Simulation summary

RhLaSi [P4/nmm, #129] was studied in DFT (PBE), where its magnetic moment equals 0.00 μB/atom.